- Fe2RhAu5Al4 (I4/mmm): MACE-MPA-0 (machine-learned potential) VRH shear modulus G 18.97 GPa, aggregate Young's modulus Y (VRH) 54.48 GPa, highest Γ-point phonon frequency of the simulation cell 273.8 1/cm, Hill-averaged Poisson ratio 0.436, isotropic aggregate VP 3.761 km s⁻¹, speed of sound (shear waves, polycrystal) 1.270 km s⁻¹
- C3Si2Ti (11-20) surface (P3m1), slab thickness = 9.4 Å: hybrid DFT (HSE06) calculated minimum direct band gap 1.676 eV